Calculated properties

Compound & Space group & System & Functional & Remark & Direct multiphonon hole capture cross-section at 300 K, charge state +1 [cm²] \\
\hline
hexagonal lanthanum sesquioxide & No. 164 & substitutional Cr on the La site, net magnetization 1 μB (q = +2), 2 μB (q = +1) & DD-r2SCAN + one-dimensional multiphonon theory with HSE06 coupling & the host also self-traps holes; from an extrapolated curve; such values missed their lab check badly, and real capture can be far faster & 2.2e-17 \\